DFT results

With r2SCAN+rVV10, we obtain for acetylacetone (enol) adsorbed on OH-terminated amorphous Al₂O₃ (7.2 OH nm⁻²) (1.11 nm² cell) (remark: one patch of a glass that a learned potential made; the slab has a lower form) a shortest oxygen–aluminum distance, from the molecule to the surface of 1.96 Å, a shortest oxygen–hydrogen distance, from the molecule to the surface of 1.96 Å and a net charge of the adsorbed molecule by Bader charge analysis of -0.01 e.